Computed values

At the rev-vdW-DF2//r2SCAN+rVV10 level, HfCl4 adsorbed on a full inhibitor layer of benzoic acid (bound by PhCOOH + OH* → C7H5O2* + H2O; 5.0 per nm²) on amorphous HfO2 with 6.7 OH per nm² (1.19 nm² cell) (remark: not checked against measurements; one patch of a glass that a learned potential made) shows an adsorption energy for molecular (undissociated) adsorption, negative if favourable of -0.38 eV.
According to transition-state theory on r2SCAN+rVV10, the reaction Si2Cl6 → Si(SiCl3)Cl2* + Cl* at a full inhibitor layer of aniline (bound by aniline → C6H6N* + ½ H2; 5.4 per nm²), less one molecule per cell, on bare Cu(111) (1.48 nm² cell, gas at 10 Pa) (remark: not checked against measurements; the product can fall back, so it assumes a further step that takes 1 s; with estimated vibrations) has a log10(net TOF / s⁻¹) at 250 °C, without competing reactions of -14.9, a log10(net TOF / s⁻¹) at 400 °C, without competing reactions of -11.6 and a log10(net TOF / s⁻¹) at 550 °C, without competing reactions of -10.1.
At the transition-state theory on ωB97M-V//r2SCAN+rVV10 level, the reaction O-H* + Ru(EtCp)(NC4H4) → O-Ru(NC4H4)* + EtCpH (Ru(EtCp)(NC4H4) = (ethylcyclopentadienyl)(pyrrolyl)ruthenium) on a-Al2O3 (7.2 OH/nm²) (1.11 nm² cell, gas at 10 Pa) (remark: r2SCAN+rVV10 missed its lab check on sticking probabilities; a lower path may exist; one patch of a glass that a learned potential made; the slab has a lower form) shows a log10 of the surface reaction rate constant relative to the adsorbed state, k in s⁻¹, T = 250 °C of -15.0.
According to transition-state theory on HSE06-D3(BJ)//r2SCAN+rVV10, the reaction Mo(NtBu)2(NMe2)* + H2 → MoH(NtBu)2* + HNMe2 on Cu2O(100) with 5.6 bridging OH per nm² (a model of copper's native oxide), carrying the product of O-H* + Mo(NtBu)2(NMe2)2 → O-Mo(NtBu)2(NMe2)* + HNMe2 (1.43 nm² cell, gas at 10 Pa) (remark: not checked against measurements; a higher saddle may lie on the way; an approximate top, which may be no true saddle) has an Arrhenius activation energy E_a with the adsorbed state as initial state, T = 250 °C of 0.93 eV, a log10 of the surface reaction rate constant relative to the adsorbed state, k in s⁻¹, T = 250 °C of 1.5, a log k_b (base 10, backward reaction, s⁻¹) at 250 °C of 5.3 and a log10 of the reactive sticking coefficient at 250 °C of -11.3.
At the RPBE//r2SCAN+rVV10 level, the reaction Ru(EtCp)* + H2 → RuH(EtCp)* + H* (with that H on an atom that held the fragment) on TiN(111), with a full layer of O in the places of the next N, and H on one O in three, carrying the product of O-H* + Ru(EtCp)(NC4H4) → O-Ru(EtCp)* + pyrrole (0.93 nm² cell) (remark: not checked against measurements; the precursor's own reaction is doubtful) shows a surface reaction barrier starting from the adsorbed state of 0.67 eV, an E_TS relative to the separated reactants of 0.70 eV and a reaction energy with the products still adsorbed, referenced to the separated reactants of 0.50 eV.
According to rev-vdW-DF2//r2SCAN+rVV10, the reaction MoCl5 → MoCl4* + Cl* at a full inhibitor layer of (3-aminopropyl)triethoxysilane (bound by APTES → SiC7H18NO2* + C2H5O*; 1.3 per nm²), less one molecule per cell, on clean W(110) surface (1.48 nm² cell) (remark: not checked against measurements; other bonds change too) has a reaction energy with the products still adsorbed, referenced to the separated reactants of -6.93 eV.
According to transition-state theory on optB88-vdW//r2SCAN+rVV10, the reaction HfCp2Me2 → C12H15Hf* + H* (by C-H scission; HfCp2Me2 = bis(cyclopentadienyl)dimethylhafnium) at a full inhibitor layer of 3-hexyne (bound by hexyne → C6H9* + ½ H2; 3.2 per nm²), less one molecule per cell, on bare Ru(0001) (1.57 nm² cell, gas at 10 Pa) (remark: not checked against measurements; assumes that the H is carried off; with estimated vibrations) has a log10(net TOF / s⁻¹) at 150 °C, without competing reactions of -15.6, a log10(net TOF / s⁻¹) at 250 °C, without competing reactions of -13.3 and a log10(net TOF / s⁻¹) at 350 °C, without competing reactions of -11.7.
According to transition-state theory on optB88-vdW//r2SCAN+rVV10, H2 adsorbed on a full inhibitor layer of butyltrihydroxysilane (bound by Si(nBu)(OH)3 → SiC4H11O3* + H*; 2.8 per nm²) on methylated amorphous SiO2 (a model of SiOCH), with 2.8 Si-CH3 and 1.4 OH per nm² (1.45 nm² cell) (remark: r2SCAN+rVV10 missed its lab check on layers' densities and losses; one patch of a glass that a learned potential made; the slab may have a lower form) has a molecular desorption activation energy from the local Arrhenius slope at 250 °C of 0.03 eV, a log10 k_des (k_des in s⁻¹) for desorption of the intact molecule at 150 °C of 12.0, a log10 k_des (k_des in s⁻¹) for desorption of the intact molecule at 250 °C of 12.1, a log10 k_des (k_des in s⁻¹) for desorption of the intact molecule at 350 °C of 12.1 and a log10 k_des (k_des in s⁻¹) for desorption of the intact molecule at 450 °C of 12.1.
According to optB88-vdW//r2SCAN+rVV10, the reaction NH2* + ethanedithiol → C2H5S2* + NH3 (ethanedithiol = 1,2-ethanedithiol) on amorphous Si3N4 with 4.3×10¹⁴ cm⁻² NH2 and 4.3×10¹⁴ cm⁻² NH (1.16 nm² cell) (remark: not checked against measurements; its edge-sharing tetrahedra may be unusually reactive; one patch of a glass that a learned potential made; the slab has a lower form) has a reaction energy with the products still adsorbed, referenced to the separated reactants of -0.83 eV and a product desorption energy of 0.54 eV.
According to rev-vdW-DF2//r2SCAN+rVV10, MoF6 adsorbed on a full inhibitor layer of 3-hexyne (bound by hexyne → C6H9* + ½ H2; 3.3 per nm²) on clean Mo(110) surface (1.54 nm² cell) (remark: not checked against measurements; it binds more strongly between the inhibitors; the adsorbed precursor is ionized, so this holds only at about one per cell) has an adsorption energy for molecular (undissociated) adsorption, negative if favourable of -1.21 eV.
At the transition-state theory on r2SCAN+rVV10 (no better than guessing on published processes) level, the initial uptake of methoxo(methyl)bis(methylcyclopentadienyl)hafnium with no inhibitor on adsorbate-free C54-TiSi2(001) with respect to amorphous SiO2 with 4.1 surface OH groups/nm² (precursor at 10 Pa) (remark: this method missed its lab check on sticking probabilities; first steps on ideal surfaces, not a film's selectivity; one patch of a glass that a learned potential made; the reference surface relaxed to a lower form; the slab has a lower form; this approach missed its lab check on selectivity; uptake on TiSi2(001) may be too high) shows an orders of magnitude in uptake-rate ratio, TiSi2(001) over SiO2, at 150 °C of 0.1, an orders of magnitude in uptake-rate ratio, TiSi2(001) over SiO2, at 250 °C of 0.8 and an orders of magnitude in uptake-rate ratio, TiSi2(001) over SiO2, at 350 °C of 1.8.
At the transition-state theory on rev-vdW-DF2//r2SCAN+rVV10 level, the reaction MoO2Cl2 → MoOCl2* + O* at a full inhibitor layer of aniline (bound by aniline → C6H6N* + ½ H2; 3.9 per nm²) on bare TaN(100), cubic phase, distorted (1.54 nm² cell, gas at 10 Pa) (remark: not checked against measurements; from a constrained structure, not a true saddle; its electronic state is in doubt; other bonds change too; the adsorbed precursor is ionized, so this holds only at about one per cell; the ideal slab's distortion is peculiar to this cell; with estimated vibrations) shows an Arrhenius activation energy E_a with the adsorbed state as initial state, T = 400 °C of 0.39 eV and a log10 of the surface reaction rate constant relative to the adsorbed state, k in s⁻¹, T = 400 °C of 6.9.